Calculations on intermetallic MnFe<sub>2</sub>CoNi<sub>6</sub> (P2<sub>1</sub>/m) with HSE06 hybrid DFT (remark: doubtful: it includes the strain energy of another functional's geometry) yield an energy of mixing ΔE<sub>mix</sub> (reference states: MnFe<sub>3</sub>Ni<sub>6</sub> and MnCo<sub>3</sub>Ni<sub>6</sub>, both in space group P21/m) of -45.13 meV/atom.